Simulation summary

With r²SCAN on r²SCAN+rVV10 geometries, we obtain for a surface Co atom (bonded to 7 Si, and to I of the adsorbate; 0.4 Å below the adsorbate-free surface's top heavy atom) beside intact adsorbed HI on pristine CoSi2(111) terminated by a complete Si–Co–Si triple layer (coverage = 0.91/nm2) (remark: at best metastable, as a reacted form is lower) a Bader charge of Co (ground state) of -0.76 e and a Bader charge of Co (with the core hole, counting its charge) of -0.52 e.

With r²SCAN on r²SCAN+rVV10 geometries, we obtain for a surface Co atom (bonded to H and 9 Co; level with the adsorbate-free surface's top heavy atom; one of 2 alike) beside reacted PH3 (split into PH2 (on Co) and H (on Co)) on bare Co(0001) (coverage 1.19 per nm²) (remark: other products may be lower) a Bader charge of Co (ground state) of 0.07 e, a Bader charge of Co (with the core hole, counting its charge) of -0.06 e, a local spin moment of Co (ground state) of 1.83 μB and a local spin moment of Co (with the core hole) of 0.48 μB.